Calculated properties

Within HISS, an O vacancy near the SiO₂/Si₀.₇₅Ge₀.₂₅(110) interface, Si₀.₇₅Ge₀.₂₅ coherently strained to Si (at a depth of 2.6 Å in amorphous SiO₂ from interface 2, 2-fold coordinated by Si) (remark: one site in one model; one charge is only metastable; the carrier is trapped on other atoms nearby; its rebonding leaves an atom further out short of a bond; the same calculation in HSE06 missed its lab check) is found to have a +1/0 CTL relative to the Si₀.₇₅Ge₀.₂₅ VBM of -1.09 eV.